First-principles data

compound, system, theory, remark, result
"AlN(10-10), with one F on each top Al and one H on each top N, after replacing 4.3 N per nm² by 3 F each", "reaction N(surface) + 3 HF(g) → 3 F(surface) + NH3(g), 0.93 nm² cell", r²SCAN+rVV10, "not checked against measurements; a rebuilt layer, which a real surface needn't reach", mean reaction energy between zero coverage and this coverage -3.15 eV; mean differential reaction energy over the coverage step from 3.2 per nm² to this coverage -4.24 eV
"α-quartz SiO2(0001) terminated by 9.7 geminal silanols per nm², after OH → Cl exchange of 3.5 per nm²", "reaction OH(surface) + HCl(g) → Cl(surface) + H2O(g), 1.44 nm² cell", r²SCAN+rVV10, not checked against measurements, mean reaction energy between zero coverage and this coverage 0.45 eV; mean differential reaction energy over the coverage step from 0.7 per nm² to this coverage 0.45 eV
"fluorinated (110) surface of rutile SnO2, with initial terminal and bridging F coverages of 4.7 and 4.7 nm⁻², respectively, after substituting 2 F for each of 4.7 O per nm²", "reaction O(surface) + 2 HF(g) → 2 F(surface) + H2O(g), 1.29 nm² cell", r²SCAN+rVV10, "not checked against measurements; a rebuilt layer, which a real surface needn't reach; sensitive to the slab's thickness", mean reaction energy between zero coverage and this coverage -0.33 eV; mean differential reaction energy over the coverage step from 3.1 per nm² to this coverage -0.20 eV
Cl-adsorbed β-Si3N4(10-10) (6.0 atoms/nm² added to the pristine surface), "reaction 1/2 Cl2(g) → Cl(surface), 1.32 nm² cell", rev-vdW-DF2//r²SCAN+rVV10, "not checked against measurements; a rebuilt layer, which a real surface needn't reach", mean reaction energy between zero coverage and this coverage -2.13 eV; mean differential reaction energy over the coverage step from 4.5 per nm² to this coverage -1.07 eV
reorganized amorphous HfO2 surface with F after removal of 5.0 O/nm² and addition of 2 F in place of each, "reaction O(surface) + 2 HF(g) → 2 F(surface) + H2O(g), 1.20 nm² cell", RPBE//r²SCAN+rVV10, "not checked against measurements; a rebuilt layer, which a real surface needn't reach; one patch of a glass that a learned potential made", mean reaction energy between zero coverage and this coverage -1.07 eV; mean differential reaction energy over the coverage step from 3.3 per nm² to this coverage -0.77 eV
H/Ir(111) with 7.9 H atoms nm⁻² adsorbed on the originally clean surface, "reaction H(g) → H(surface), 0.76 nm² cell", RPBE//r²SCAN+rVV10, r2SCAN+rVV10 missed its lab check, mean reaction energy between zero coverage and this coverage -2.60 eV
F/Al(111) with 21.8 F atoms nm⁻² adsorbed on the originally clean surface, "reaction 1/2 F2(g) → F(surface), 0.83 nm² cell", r²SCAN+rVV10, "this method missed its lab check; a rebuilt layer, which a real surface needn't reach", mean reaction energy between zero coverage and this coverage -4.82 eV; mean differential reaction energy over the coverage step from 14.5 per nm² to this coverage -5.00 eV
S/Mo(110) with 7.2 S atoms nm⁻² adsorbed on the originally clean surface, "reaction S(g) → S(surface), 0.84 nm² cell", r²SCAN+rVV10, this method missed its lab check, mean reaction energy between zero coverage and this coverage -6.25 eV